DFT results

Sc/W co-substituted Pca2₁ ZrO₂ (Sc on 12.5% of cation sites, W on 6.25% of cation sites), no applied stress, Zr₂₆Sc₄W₂O₆₄ quasirandom supercell (one configuration), homogeneous reversal via polar-spacer layer interchange
functional: r2SCAN+rVV10
remark: not checked against measurements
E_reversed − E_initial (dopants fixed in place): -3.0 meV per formula unit
c-axis spontaneous polarization, half the polarization change on switching: 49.1 μC cm⁻²